Calculated properties

Crystal; Space group; System; Theory; Remark; Surface formation energy [J m⁻²]
Mg3Y3PtSi2; P-62m; (10-10) surface, 12.4 Å film; PBEsol; -; 1.4
BaMgAu2Al2(11-20) surface; P-3m1; t_film = 4.5 Å; PET-MAD-S 1.6 (machine-learned potential); -; 0.9
PbSnSSe(11-20) surface; R3m; t_film = 8.4 Å; MS1; doubtful: it includes the strain energy of another functional's geometry; 0.2
V5Cr4Zn(110) surface; P4/mmm; t_film = 8.2 Å; HSE06; doubtful: it includes the strain energy of another functional's geometry; 2.9
InAl3As2Sb2(11-20) surface; P3m1; t_film = 10.6 Å; LDA; doubtful: it includes the strain energy of another functional's geometry; 0.5
magnesium carbodiimide (MgCN2); I-42d; (110) slab, t_film = 15.8 Å; vdW-DF2; doubtful: it includes the strain energy of another functional's geometry; 0.6
RaAgSF(100) surface; P4/nmm; t_film = 8.6 Å; revTPSS; doubtful: it includes the strain energy of another functional's geometry; 0.5
NbMo; Pm-3m; (110) surface, 6.8 Å film; WC; doubtful: it includes the strain energy of another functional's geometry; 3.0